Calculated properties

MnGeSe<sub>3</sub> (Cmcm) | PBEsol+DMFT | calculated energy band gap: 0.00 eV
Sc<sub>2</sub>VAsO<sub>8</sub> (Amm2), under biaxial strain of +2.25% in the (001) plane | DFT-HSE06 | calculated energy band gap: 4.92 eV
AlB2-type hafnium diboride, +1% [1-100] uniaxial strain | DFT-HSE06 | calculated energy band gap: 0.00 eV [measured: unstrained HfB2 (P6/mmm): band gap = 0 eV (a metal, no gap)]
rhombohedral perovskite BiAlO<sub>3</sub> | DSH | calculated energy band gap: 4.89 eV
Ru<sub>2</sub>P<sub>2</sub>SeS (P2<sub>1</sub>) | M06-HF | calculated energy band gap: 5.52 eV
TlGeS<sub>3</sub> (P-31m) | r2SCAN+D3(BJ) | calculated energy band gap: 0.46 eV
Au<sub>2</sub>CdGeSe<sub>3</sub>Te (Cm) | optB88-vdW | calculated energy band gap: 0.00 eV
LiCa<sub>2</sub>AgCl<sub>6</sub> (R3), (0001)-plane biaxial strain: +2%, cell clamped out of plane | DFT-PBEsol | calculated energy band gap: 3.54 eV
Rb<sub>3</sub>TaTe<sub>4</sub> (I-43m), under biaxial strain of +2.4% in the (001) plane | vdW-DF2 | calculated energy band gap: 1.30 eV
Mg<sub>2</sub>Pb<sub>2</sub>Zn<sub>3</sub>S<sub>7</sub> (Cm), in the Mg<sub>2</sub>Cd<sub>2</sub>Zn<sub>3</sub>S<sub>7</sub> lattice | DFT-PBEsol | calculated energy band gap: 1.94 eV
CCl3F3Si (C2/m), at 6 GPa | HSE06+D3 | calculated energy band gap: 7.60 eV
Ba<sub>2</sub>MnTeO<sub>6</sub> (Fm-3m) | MS2 (remark: doubtful: the gap is so narrow that the bands may be crossed or inverted) | calculated energy band gap: 0.04 eV